Simulation summary

r²SCAN+U gives LiNi2MnO4 [Cmmm] a formation energy of -1.68 eV per atom. r2SCAN meta-GGA predicts that ScIr2 [I-42d] has a density of 14.36 g/cm³, a cohesive energy of 6.91 eV/atom and a states at Fermi level of 0.539 per eV per atom. r2SCAN meta-GGA predicts that CaRhHgH [P-6m2] has a volume of 17.0 Å³ per atom. r2SCAN meta-GGA gives Ca3AlN3 [P2_1/c] a static dielectric constant of 17.6.